DFT results

[DFT-r2SCAN] trigonal Rh3Ti2Zn (space group P-3m1, No. 164): NN Ti–Rh separation = 2.53 Å, NN Rh–Zn separation = 2.63 Å
[r²SCAN+rVV10] SrCa8Sb6 (space group R-3): NN Ca–Sb separation = 3.06 Å, NN Sr–Sb separation = 3.45 Å